First-principles data

## NaLi<sub>3</sub>Ca<sub>2</sub>Zr<sub>2</sub>F<sub>16</sub> (P-4)
HSE06 results
calculated band gap: 8.47 eV

## α-stannous oxide
r2SCAN results
calculated band gap: 0.37 eV
measured: band gap 0.7 eV

## Ti<sub>4</sub>C<sub>3</sub>N (01-18) (R-3m)
the study of adsorption in HSE06+D4 (starting from r2SCAN's structures) results
adsorption energy of H by HSE06+D4: -0.41 eV
adsorption energy of N by HSE06+D4: 0.02 eV
adsorption energy of H less that of N by HSE06+D4: -0.43 eV

## BaCdTe<sub>2</sub> (I4/mcm), antimony replacing tellurium (Sb<sub>Te</sub>)
r2SCAN+rVV10, against HSE06's band edges results
dopant acceptor level above the valence-band top: 0.71 eV
defect's deepest level, from the nearer band edge: 0.71 eV